Formula, Symmetry, Case, Functional, Remark, ΔE_f [eV]
Cu2O, Pn-3m, "neutral O vacancy, 24-atom cell, O-rich", vdW-DF-cx, doubtful: it includes the strain energy of another functional's geometry, 1.96
WO3, P4/nmm, "neutral O vacancy (next to 1 W), 32-atom cell, W-rich", r2SCAN, -, 1.24